Task: estimate the harmonic transition-state theory on optB88-vdW//rev-vdW-DF2 result for the reaction CF* → C* + F* on Ru(0001) precovered with 5.9 I per nm² (1.02 nm² cell) (remark: the same calculation in rev-vdW-DF2 missed its lab check on clean surfaces' barriers).
Answer: log10 k_fwd (s⁻¹) at 200 °C 1.8, log10 k_fwd (s⁻¹) at 300 °C 3.8, log10 k_fwd (s⁻¹) at 400 °C 5.2 and log10 of the reverse reaction rate per site in s⁻¹ at unit coverages and 300 °C 1.5

Task: estimate the LAK on r2SCAN geometries result for an O atom (bonded to 3 Zn; to 4 Zn without the defect; 3.51 Å from the defect) at interstitial H (charge +1; as a hydroxyl; nearest metals Zn at 2.3 Å, Zn at 2.4 Å, In at 2.7 Å, Zn at 2.9 Å and Zn at 3.2 Å) in amorphous In-Zn oxide (In:Zn = 1:3) (remark: such values missed their lab check; a learned potential made the glass; includes a lasting rearrangement of the glass).
Answer: nuclear quadrupole coupling constant C_Q of ¹⁷O 3.75 MHz